DFT results

r²SCAN on HSE06 geometries gives an Os-for-Ga substitution in wurtzite GaN (P6_3mc, #186) (charge +2, spin 1/2, about Cs symmetry, nucleus: Ga with 4 N at 1.92 to 2.03 Å, 3.29 Å from the atom with the most spin, mean of 2 alike) (remark: the isotropic part lacks core polarization; in a test radical the isotropic part was over 25% off the all-electron value) an isotropic hyperfine parameter a(⁶⁹Ga) of 36.5 MHz and a ⁶⁹Ga anisotropic hyperfine parameter b (A∥ = a + 2b) of 4.76 MHz.